HSEsol predicts that hawleyite (cadmium sulfide) has a theoretical band gap E$_g$ of 2.04 eV. As measured, CdS (F-43m) has a band gap of 2.42 eV (sphalerite, 298 K).
PBE gives the potassium zinc sulfide K$_6$ZnS$_4$ (P6$_3$mc, no. 186) (+0.75% [11-20] uniaxial strain) an energy relative to the unstrained structure of 0.173 meV per atom and a uniaxial normal stress (compression negative) of 0.244 GPa.